r²SCAN+SOC predicts that Mg4Rh2AuCu in R-3m has an electronic DOS in a window of about ±0.4 eV centered on the Fermi energy of 0.361 states/eV per atom.
DFT (r2SCAN) gives InHg₂SrSb in No. 12 an electronic DOS in a window of about ±0.4 eV centered on the Fermi energy of 0.254 states/eV per atom.
DFT-PBEsol gives a neutral vacancy on the Ti sublattice (VTi) in MoTiZr₂C₄ in No. 12 (cell size N_atoms = 32) an electronic DOS in a window of about ±0.4 eV centered on the Fermi energy of 0.281 states/eV per atom.
DFT (r2SCAN) predicts that AuPt₂Sc₃ in No. 123 has an electronic DOS in a window of about ±0.4 eV centered on the Fermi energy of 0.585 states/eV per atom.
v2-sregTM gives a neutral vacancy on the Mo sublattice (VMo) (site 3 of 5) in AlMo₁₄W in No. 123 (cell size N_atoms = 32) an electronic DOS in a window of about ±0.4 eV centered on the Fermi energy of 0.721 states/eV per atom.
r²SCAN+rVV10 predicts that Ni8InSn2 in Immm has an electronic DOS in a window of about ±0.4 eV centered on the Fermi energy of 0.871 states/eV per atom.
DFT (r2SCAN) gives Ti replacing Sc (TiSc) (next to 2 C and 1 N) in Sc₄CNSe₂ in No. 10 (on 1 of 16 sublattice sites) an electronic DOS in a window of about ±0.4 eV centered on the Fermi energy of 0.307 states/eV per atom.
r²SCAN+rVV10+SOC gives a neutral Ga-on-La antisite defect (GaLa) in Ga₂Sc₂La in No. 139 (cell size N_atoms = 25) an electronic DOS in a window of about ±0.4 eV centered on the Fermi energy of 0.965 states/eV per atom.